Simulation summary

[DFT-r2SCAN] ZrN (space group Fm-3m), free-standing 0.46 nm thick (100) film, 2 atomic layers, 300 K, current along [001] (remark: not checked against measurements): G_ball/W = 7.42 G₀/nm, area-specific ballistic conductance G_bal/A = 1.25 ×10¹⁵ S/m², ratio of ballistic conductance per cross-sectional area to that of the bulk = 1.19, bulk-normalized conductivity (CRTA, same τ as bulk) = 0.940
[PBEsol on rescaled r²SCAN geometries] TaN (space group P-6m2), free-standing 1.3 nm thick (0001) film, 9 atomic layers, both faces Ta-terminated, 300 K, current along [1-100] (remark: not checked against measurements; functionals differ widely on its moments): conductance per unit width in the ballistic limit (Fermi energy shifted by -0.2 eV) = 10.2 G₀/nm, conductance per unit width in the ballistic limit (Fermi energy shifted by -0.1 eV) = 9.78 G₀/nm, conductance per unit width in the ballistic limit (Fermi energy shifted by +0.1 eV) = 7.18 G₀/nm, conductance per unit width in the ballistic limit (Fermi energy shifted by +0.2 eV) = 5.90 G₀/nm
[DFT-r2SCAN] NiAl (space group #221), freestanding 0.61 nm (110) film, 3-atomic-layer slab, ordered N adsorption on the top side at a coverage of 8.6 × 10¹⁴ atoms/cm², conduction along [1-10] at 300 K (remark: not checked against measurements; the adsorbed layer is unstable against desorbing as molecules): G_ball/W = 3.88 G₀/nm, area-specific ballistic conductance G_bal/A = 0.495 ×10¹⁵ S/m², ratio of ballistic conductance per cross-sectional area to that of the bulk = 0.482, bulk-normalized conductivity (CRTA, same τ as bulk) = 0.194, ballistic conductance relative to the clean film along the same crystal direction = 0.581
[PBEsol + non-self-consistent spin-orbit coupling on rescaled r²SCAN geometries] Au (space group #225), freestanding 3.1 nm (100) film, 15 ML, T = 300 K, I ∥ [011] (remark: not checked against measurements): G_ball/W = 34.8 G₀/nm, area-specific ballistic conductance G_bal/A = 0.881 ×10¹⁵ S/m², ratio of ballistic conductance per cross-sectional area to that of the bulk = 0.961, bulk-normalized conductivity (CRTA, same τ as bulk) = 0.910
[DFT-r2SCAN] TaP (space group #109), freestanding 0.5 nm (100) film, 3 ML, T = 300 K, I ∥ [001] (remark: not checked against measurements; magnetic here, unlike the bulk, perhaps spuriously): G_ball/W = 1.37 G₀/nm, area-specific ballistic conductance G_bal/A = 0.212 ×10¹⁵ S/m², ratio of ballistic conductance per cross-sectional area to that of the bulk = 9.03, bulk-normalized conductivity (CRTA, same τ as bulk) = 4.76, ratio of majority-spin to total ballistic conductance = 67 %
[PBEsol + non-self-consistent spin-orbit coupling on rescaled r²SCAN geometries] MoP (space group #187), freestanding 0.84 nm (10-10) film, 6-atomic-layer slab with inequivalent surfaces, ordered N overlayer adsorbed on the P-terminated top at a coverage of 9.7 atoms nm⁻², current in the [0001] direction at 300 K (remark: not checked against measurements): G_ball/W = 6.73 G₀/nm, area-specific ballistic conductance G_bal/A = 0.624 ×10¹⁵ S/m², ratio of ballistic conductance per cross-sectional area to that of the bulk = 0.824, bulk-normalized conductivity (CRTA, same τ as bulk) = 0.864, ballistic conductance relative to the clean film along the same crystal direction = 0.778
[PBEsol on rescaled r²SCAN geometries] NiSi2 (space group #225), freestanding 1.24 nm (111) film, 12 atomic layers thick, terminated on each side by Si 0.78 Å above the next Ni plane before relaxation, ordered top-side O adsorption at 8×10¹⁴ atoms/cm², [1-21] transport at 300 K (remark: not checked against measurements): conductance per unit width in the ballistic limit (Fermi energy shifted by -0.2 eV) = 5.24 G₀/nm, conductance per unit width in the ballistic limit (Fermi energy shifted by -0.1 eV) = 6.41 G₀/nm, conductance per unit width in the ballistic limit (Fermi energy shifted by +0.1 eV) = 7.66 G₀/nm, conductance per unit width in the ballistic limit (Fermi energy shifted by +0.2 eV) = 7.56 G₀/nm
[PBEsol + non-self-consistent spin-orbit coupling on rescaled r²SCAN geometries] Rh (space group #225), freestanding 0.4 nm (110) film, 3 ML, T = 300 K, I ∥ [1-10] (remark: not checked against measurements; functionals differ widely on its moments; run without spin, though it may be magnetic): conductance per unit width in the ballistic limit (Fermi energy shifted by -0.2 eV) = 9.86 G₀/nm, conductance per unit width in the ballistic limit (Fermi energy shifted by -0.1 eV) = 8.92 G₀/nm, conductance per unit width in the ballistic limit (Fermi energy shifted by +0.1 eV) = 10.4 G₀/nm, conductance per unit width in the ballistic limit (Fermi energy shifted by +0.2 eV) = 11.0 G₀/nm